First-principles data

| crystal | symmetry | case | theory | remark | bulk modulus B [GPa] | lab value |
|---|---|---|---|---|---|---|
| tetragonal Ta4Os | No. 87 | - | DFT-PBEsol | - | 247 | - |
| tetragonal HfZrIr2Co2Pb2 | No. 115 | - | DFT-PBEsol | - | 174 | - |
| rhombohedral ZnSnO3 | No. 155 | - | DFT-PBEsol | - | 171 | - |
| tetragonal VPd6In | No. 123 | - | DFT (r2SCAN) | - | 170 | - |
| cubic YSn3 | - | - | DFT (r2SCAN) | - | 63 | - |
| hexagonal LuF3 | No. 176 | with the lattice vectors of NpF3 | DFT (r2SCAN) | - | 29 | - |
| Ti6In2O | Fm-3m | - | SevenNet-0 (machine-learned potential) | - | 147 | - |
| rhombohedral MnZrO3 | No. 161 | - | rigid-ion Morse (force field) | - | 177 | - |
| tetragonal CrCu2 | No. 139 | - | SG4 | not the ground state; doubtful | 199 | - |
| tetragonal HfAgSi2 | No. 129 | - | hybrid DFT (HSE06) | - | 129 | - |
| hexagonal LaCuO2 | No. 194 | - | SevenNet-0 (machine-learned potential) | - | 97 | LaCuO2 (delafossite, R-3m): bulk modulus 154 GPa (powder, 298 K, 3rd-order Birch-Murnaghan fit, high-pressure XRD) |
| tetragonal TaRhCoCd | No. 119 | - | SevenNet-0 (machine-learned potential) | doubtful: it relaxed to a cell whose proportions differ from the given one's by over 8% | 183 | - |
| monoclinic Ti5Pt | No. 12 | with the lattice vectors of V5Pt | PET-OMat-S (machine-learned potential) | - | 251 | - |
| TaV6 | I4/mmm | - | DFT-PBEsol | - | 198 | - |
| monoclinic ZrPtSSe3 | No. 6 | - | r2SCAN+D3(BJ) | - | 39 | - |
| Mg2PAs3 | Cmc21 | - | DFT (r2SCAN) | - | 56 | - |
| tetragonal Mn5AlSi4 | No. 123 | - | PET-OMat-S (machine-learned potential) | doubtful: it relaxed to a cell whose proportions differ from the given one's by over 8% | 170 | - |
| tetragonal Ti2TaNbNi2Al10 | No. 139 | - | DFT-PBEsol | - | 131 | - |
| Pd3InSnBi | R3 | - | PET-OMAD-S (machine-learned potential) | - | 99 | - |
| RbScTe2 | R-3m | - | DFT (LDA) | - | 39 | - |
| orthorhombic LuMoFe | No. 74 | - | SevenNet-0 (machine-learned potential) | - | 124 | - |
| tetragonal LaOs2Ge2 | No. 139 | - | DFT (r2SCAN) | - | 135 | - |
| TiCu2Al5 | I4/mmm | - | hybrid DFT (HSE06) | - | 118 | - |
| monoclinic Cs2HfF4Cl2 | No. 12 | - | DFT-PBEsol | - | 15 | - |
| BaMg6Ag4 | P-6m2 | - | MACE-MPA-0 (machine-learned potential) | - | 39 | - |
| rhombohedral HfZrNbN2 | No. 160 | - | PET-OMat-S (machine-learned potential) | - | 209 | - |
| orthorhombic SrCo2GeP | No. 42 | atomic ordering with Fmm2 symmetry | MACE-MPA-0 (machine-learned potential) | - | 66 | - |
| MgCoC4N4Se4 | I-4 | - | MACE-MPA-0 (machine-learned potential) | - | 9 | - |
| trigonal CaBeAsH | No. 156 | - | SevenNet-0 (machine-learned potential) | - | 67 | - |
| orthorhombic Li2TlGaSe4 | No. 39 | - | PET-OMAD-S (machine-learned potential) | - | 32 | - |
| Li3CuF6 | R3 | - | SevenNet-0 (machine-learned potential) | - | 53 | - |
| tetragonal MgHg2WN4 | No. 121 | - | PET-MAD-S 1.6 (machine-learned potential) | - | 108 | - |